ordered In0.4Ga0.6P0.8Sb0.2 (Cm) by r²SCAN+SOC (remark: doubtful: it includes the strain energy of another functional's geometry) -> ΔH_mix relative to In5P4Sb (Cm) and Ga5P4Sb (Cm) 8.871 meV atom⁻¹